When the gas-phase reaction TaEtF4 → TaF4 + Et is calculated with a collision-limit estimate on ωB97M(2)//PBE0-D3(BJ) (remark: not checked against measurements), the log10 of an upper bound on the high-pressure rate constant in s⁻¹ at 200 °C is -11.5, the log10 of an upper bound on the high-pressure rate constant in s⁻¹ at 300 °C is -6.1 and the log10 of an upper bound on the high-pressure rate constant in s⁻¹ at 400 °C is -2.3. When a surface Ru atom (bonded to 9 Ru, and to C and Ga of the adsorbate; 0.1 Å above the adsorbate-free surface's top heavy atom; one of 3 alike) beside intact adsorbed GaMe3 on clean Ru(0001) surface (areal coverage of 0.99 per square nanometer) is calculated with r2SCAN on r2SCAN+rVV10 geometries (remark: at best metastable, as a reacted form is lower), the ground-state QTAIM charge of Ru is -0.01 e and the Bader atomic charge q(Ru) in the core-hole final state, hole charge counted is -0.27 e. We ran HSE06 on an N vacancy near the interface of SiO2 on Si3N4 (3.1 Å into the amorphous Si3N4 from interface 1, at a site bonded to 3 Si) (remark: one site in one model; a metastable level; the glass itself may hold the carrier; this method missed its lab check) and found that its +3/+2 CTL referenced to the VBM of amorphous Si3N4 is 0.56 eV, its depth of the (+3/+2) defect level below the conduction band edge of amorphous Si3N4 is 3.88 eV, its +3/+2 CTL referenced to the VBM of amorphous SiO2 is 2.98 eV, its depth of the (+3/+2) defect level below the conduction band edge of amorphous SiO2 is 4.50 eV, its +2/+1 CTL referenced to the VBM of amorphous Si3N4 is 0.22 eV and its depth of the (+2/+1) defect level below the conduction band edge of amorphous Si3N4 is 4.23 eV. When a surface Hf atom (bonded to 6 O, and to I of the adsorbate; 3.1 Å below the adsorbate-free surface's top heavy atom) beside intact adsorbed HfI4 on a-HfO2 (6.7 OH/nm²) (areal coverage of 0.84 per square nanometer) is calculated with HSE06 ΔSCF on r2SCAN+rVV10 geometries (remark: its lab check passed, but had no case like this; one small patch, and a learned potential made the glass; its calibration, in a metal, may not carry over; less sure for a transition metal in a compound), the Hf 4f7/2 BE (vs. E_vac of the adsorbate-free surface, one-point calibration to experiment) is 20.93 eV. When tetragonal (P42/nmc) ZrO2 with Sc on 6.25% of the cation sites and Ta on 6.25% of the cation sites (stress-free, one quasi-random Zr28Sc2Ta2O64 cell) is calculated with r2SCAN (remark: the same calculation in r2SCAN+rVV10 missed its lab check), the total energy relative to the ferroelectric orthorhombic phase (Pca21) is 35.0 meV per formula unit. When the reaction RhCp(CO)2(g) + 2 AlH3(N(CH3)3)(g) → RhAl(s) + AlCp(g) + 2 N(CH3)3(g) + 2 CO(g) + 3 H2(g) is calculated with rev-vdW-DF2 (remark: this method missed its lab check, putting depositions too far uphill), the electronic energy change of the reaction, ΔE is -0.03 eV, the reaction free energy ΔG(T = 200 °C, pi = 1 bar for each gas) is -3.29 eV, the reaction free energy ΔG(T = 300 °C, pi = 1 bar for each gas) is -3.91 eV and the reaction free energy ΔG(T = 400 °C, pi = 1 bar for each gas) is -4.53 eV. When the aqueous conversion of [Sn(C2H6O7P2)(H2O)3] (roughly square pyramidal, singlet, ligand bound by 2 phosphoryl O, protonated at alcohol O and phosphoryl O ×2) to [Sn(C2H6O7P2)(H2O)] (seesaw, singlet, ligand bound by 1 alcohol OH and 2 phosphoryl O, protonated at coordinated alcohol O and phosphoryl O ×2) (balanced by liquid water; ligand, in any protonation state: 1-hydroxyethane-1,1-diphosphonate) is calculated with r2SCAN-D4/SMD//B3LYP-D4 with no outer waters (remark: not checked against measurements), the standard Gibbs free energy change at 25 °C is -4.8 kJ mol⁻¹. We ran harmonic transition-state theory on optB88-vdW//rev-vdW-DF2 on Mo(C2H5)F5* → MoF5* + C2H5* on Mo(110) (remark: the same calculation in rev-vdW-DF2 missed its lab check on barriers; only an estimate, as no saddle converged; a reactant or product has no intact minimum) and found that its log10 of the reverse rate constant in s⁻¹ at 300 °C, per site at unit coverages is 2.0. We ran r2SCAN+rVV10 on the reaction Si-O + HBr → Si-Br + H-O of one molecule with one Si-O bond in bridged organosilica glass (SiCOH) with 25% CH2 and 75% O bridges (simulated as Si32C16O48H32) (product structure, for one Si–O bond (1.63 Å, Si–O–Si angle 130°) chosen for a low-lying TS, with 3 O and 1 C around the attacked Si and 2 Si around the leaving O) (remark: the glass is a bond-switching model; the attacked bond doesn't fully break) and found that its Si–O distance for the scissile bond (attacked to departing atom) is 1.98 Å, its internuclear distance r between the attacked silicon and the bromine of the attacking molecule is 2.38 Å, its Br(molecule)–H(transferred) distance is 2.82 Å and its distance d(O–H) between the leaving and transferred atoms is 1.00 Å. When LaNiBN (P4/nmm) (r2SCAN structure) is calculated with r2SCAN, the resistivity–mean free path product for transport along a, constant-λ approximation is 10.1 ×10⁻¹⁶ Ω m², the ρ₀λ product along c (constant mean free path approximation) is 19.6 ×10⁻¹⁶ Ω m² and the resistivity × mean free path (constant MFP, based on direction-averaged conductivity) is 12.1 ×10⁻¹⁶ Ω m². We ran HSE06 on r2SCAN geometries on an O atom (of a hydroxyl; neighbours In at 2.21 Å (which has 5 O), In at 2.25 Å (6 O); H at 0.968 Å; 0.97 Å from the defect) at interstitial H (charge -1; as a hydroxyl; nearest metals In at 2.6 Å, In at 2.6 Å, Zn at 2.7 Å, Zn at 2.8 Å and Zn at 3.0 Å) in non-crystalline In–Ga–Zn oxide with [In]:[Ga]:[Zn] = 2:1:2 (remark: such values missed their lab check; a learned potential made the glass; it may ionize in a larger cell; metals trap two of the electrons, and in HSE06 such forms are almost never as stable as charge +1; includes a lasting rearrangement of the glass) and found that its nuclear quadrupole coupling constant C_Q of ¹⁷O is -6.71 MHz and its electric-field-gradient (EFG) asymmetry η is 0.13. When the fluorine-on-oxygen substitutional defect in amorphous indium-gallium-zinc oxide (In:Ga:Zn molar ratio of 4:2:3) (oxygen position formerly bound to one gallium (1.85 Å) and two indium atoms (2.09, 2.14 Å)) is calculated with DD-PBE0 (remark: a learned potential made the glass; not checked against measurements; one site in one model), the reaction energy Er for occupying the vacant O site from ½F2 (charge state going from 0 to +1, electron chemical potential at the CBM, negative if downhill) is -4.30 eV and the reaction energy Er for occupying the vacant O site from ½F2 (charge state going from +2 to +1, electron chemical potential at the CBM, negative if downhill) is -4.93 eV. We ran r2SCAN on an O vacancy near the interface of amorphous Al2O3 on bixbyite In2O3(001) (1.9 Å into the amorphous Al2O3 from interface 1) (remark: one site in one model; one charge is only metastable; includes a wider rearrangement of the stack; a lower structure may be missing; the same calculation in HSE06 missed its lab check) and found that its charge-transition level (+2/0) above the valence band edge of bixbyite In2O3 is 3.59 eV. When an N atom (bonded to 2 C and Hf, and to Zr of the surface; one of 2 alike) of intact adsorbed HfCp(NMe2)3 on clean m-ZrO2(-111) (areal coverage of 0.75 per square nanometer) is calculated with r2SCAN+rVV10, the d_min(N–C) is 1.46 Å, the longest N–C bond is 1.47 Å, the bond length d(N-Hf) is 2.29 Å, the adsorbate–substrate bond distance d(N–Zr) is 2.33 Å and the z coordinate relative to the highest non-hydrogen atom of the slab without adsorbate is 1.4 Å. We ran HSE06 on the Sr_{Si} defect in Si (remark: a charge may not be stable) and found that its lowest stable net charge is -2 e. We ran RPBE-D3(0) on r2SCAN+rVV10 geometries on one Ar atom on free-standing monolayer h-BN with a ten-atom hole (two fused rings) whose 8 rim atoms each carry one H (the relaxed defect's two sides differ, and one is called the upper) (remark: r2SCAN+rVV10 missed its lab check on the few such cases measured; partly strain, at r2SCAN+rVV10's lattice constant) and found that its ΔETS for permeation (vs. free gas) is 0.036 eV and its barrier to pass through the sheet from its physisorption well on the upper side is 0.13 eV. We ran DD-PBE0 on HSE06 geometries on the (H_{i}–F_{O}) defect complex in α-Al2O3 (R-3c, rhombohedral) (charge +1, spin 1/2, about C1 symmetry, nucleus: Al with 5 O at 1.86 to 1.95 Å, 1 H at 1.93 Å and 1 F at 2.03 Å, 1.93 Å from the atom with the most spin) (remark: this charge is never the stable one) and found that its quadrupole coupling constant CQ(²⁷Al) is 7.12 MHz and its net unpaired spin inside the atomic Voronoi polyhedron is 0.007 electrons. We ran scalar-relativistic Hartree-Fock on an isolated pair of neutral Ne and K atoms (lowest electronic state found, spin-unrestricted) (remark: unlike r2SCAN's) and found that its net unpaired electron count at an internuclear distance of 0.35 Å is 3. When an O atom (bonded to 3 Ga; 3.78 Å from the defect) at interstitial H (charge -1; as a hydroxyl; nearest metals Zn at 2.5 Å, Zn at 2.5 Å, Zn at 2.6 Å, Zn at 2.8 Å and Zn at 3.0 Å) in non-crystalline In–Ga–Zn oxide with [In]:[Ga]:[Zn] = 1:3:6 is calculated with HSE06 on r2SCAN geometries (remark: such values missed their lab check; a learned potential made the glass; it may ionize in a larger cell; metals trap two of the electrons, and in HSE06 such forms are almost never as stable as charge +1), the nuclear quadrupole coupling constant C_Q of ¹⁷O is 5.96 MHz. When the F_{i} defect in Pt (at the energy minimum of the migration path) is calculated with PBEsol (remark: this method missed its lab check), the Ω_rel is 15.6 Å³. When Mn on La's site in hexagonal La2O3 (P-3m1) (net spin 3 μB at charge +1 and 4 μB at charge 0, in a metastable form at charge 0) is calculated with r2SCAN (remark: one charge is never the lowest (negative U); such energies were too low in their lab check), the vertical photoluminescence energy for electron capture at charge +1 is 1.31 eV and the vertical absorption energy for exciting an electron from the defect at charge 0 to the conduction band is 4.03 eV. When N on O's site in amorphous In-Ga-Zn oxide (In:Ga:Zn = 4:1:1) (at an O site originally bonded to In at 2.12 Å, In at 2.15 Å, In at 2.17 Å, In at 2.20 Å, Fermi level at the conduction band minimum, against ½N2 and ½O2) is calculated with r2SCAN (remark: a learned potential made the glass; not checked against measurements, and a related check on crystals missed; one site in one model), the formation energy in charge state +1 is 5.18 eV and the formation energy in charge state -1 is 4.44 eV. We ran HSE06 on Cu on Ta's site in B-Ta2O5 (C2/c) (remark: the carriers may be the host's own; a charge may not be stable; this method missed its lab check) and found that its most positive stable charge state is 4 e. When the Si-N bond-breaking reaction in wet etching of silicon nitride (modeled as a Si(NH2)2F-NHSiH3 cluster) by aqueous OH⁻ with N(CH3)4⁺ (3 extra explicit H2O, [preassociated etchant] = 1 M, associative mechanism) is calculated with ωB97M-V/C-PCM//B3LYP-D4 (remark: this method missed its lab check; in ωB97M-V/SMD it lies below a neighboring minimum, so is no barrier from that side), the Gibbs free energy of TS3 (Si-N bond cleavage) relative to the separated reactants at 25 °C is 15.0 kJ mol⁻¹. We ran r2SCAN-D4//ωB97X-D3(BJ) on the reactant complex of the gas-phase ligand exchange Al(CH3)2Cl + AlI3 → Al(CH3)2I + AlClI2 (singlet) (remark: not checked against measurements) and found that its ΔH(298 K) relative to separated reactants is -86.4 kJ mol⁻¹. We ran r2SCAN+rVV10 on initially bare NiAl(110), after adsorbing 13.0 Br per nm² (0.92 nm² cell) (remark: a rebuilt layer, which a real surface needn't reach) and found that its mean Bader charge of added Br bonded to 1 Al is -0.76 e and its d_Br-Al (avg.), added Br bound to 1 Al is 2.256 Å. When the reaction Ir(cyclo[C(CHCH3)CHCHCHCH])(cod)* → Ir(cod)* + cyclo[C(CHCH3)CHCHCHCH]* on Al/Ir-terminated IrAl(110) (cod: 1,5-cyclooctadiene) is calculated with optB88-vdW//rev-vdW-DF2 (remark: the same calculation in rev-vdW-DF2 missed its lab check), the activation energy from the adsorbed reactant is 0.08 eV. We ran HSE06 (partly with r2SCAN force constants) + T-matrix and Boltzmann transport on As on Zn's site in ZnInGaO4 (R3m) (ordered model, charge +1, no free-carrier scattering, 1e20 defects/cm³) (remark: the same calculation in r2SCAN missed its lab check on dopants that give free carriers; the defect's scattering is probably a little low; the real, disordered material conducts heat much less well) and found that its mean defect scattering rate of 0.5 THz phonons is 0.13 ns⁻¹, its mean defect scattering rate of 1 THz phonons is 2.9 ns⁻¹, its mean defect scattering rate of 1.5 THz phonons is 36 ns⁻¹, its mean defect scattering rate of 2 THz phonons is 210 ns⁻¹, its mean defect scattering rate of 3 THz phonons is 72 ns⁻¹ and its mean defect scattering rate of 4 THz phonons is 78 ns⁻¹. When a surface Ru atom (bonded to 6 Al and 4 Ru, and to Sn of the adsorbate; level with the adsorbate-free surface's top heavy atom) beside reacted SnCl4 (split into Cl2Sn (on Ru) and 2 × Cl (on Al and Ru)) on pristine RuAl(110) (areal coverage of 1.00 per square nanometer) is calculated with RPBE ΔSCF on r2SCAN+rVV10 geometries (remark: its lab check passed, but had no case like this; other products may be lower), the Ru 3d5/2 relative binding energy (substrate line set to zero) is 0.13 eV. We ran HSE06+rVV10 on r2SCAN+rVV10 geometries on one Ir atom on suspended single-layer h-BN with a 21.8° tilt GB made of 5-7 rings, B-B bonded (remark: the same calculation in r2SCAN+rVV10 missed its lab check) and found that its binding energy at the global-minimum site with respect to the free atom, positive if bound is 3.03 eV, its relative energy of the permeation transition state (reference: isolated atom) is -0.07 eV, its energy at the most stable site relative to an adatom on the pristine sheet is -2.13 eV and its energy relative to an adatom on the pristine sheet at the transition state for passing through is 0.83 eV. When an O atom (bonded to 2 Ga and 1 Zn; 3.35 Å from the defect) at an O vacancy (charge +2; the missing O was bonded to 1 Ga and 2 Zn; nearest metals Zn at 2.4 Å, Zn at 2.6 Å, Ga at 2.8 Å, Ga at 3.4 Å and Ga at 3.4 Å) in amorphous In-Ga-Zn oxide (In:Ga:Zn = 1:3:2) is calculated with r2SCAN (remark: such values missed their lab check; a learned potential made the glass), the nuclear quadrupole coupling constant C_Q of ¹⁷O is 4.78 MHz and the electric-field-gradient (EFG) asymmetry η is 0.60. When Si_Co–V_Co defect complex in CoSi2 (Fm-3m, cubic) is calculated with r2SCAN + transition-state theory with r2SCAN vibrations (remark: this method missed its lab check on diffusion in compounds; the vibrations may not be converged with the k-points), the log10(D_defect / cm² s⁻¹) at 300 °C is -21.9.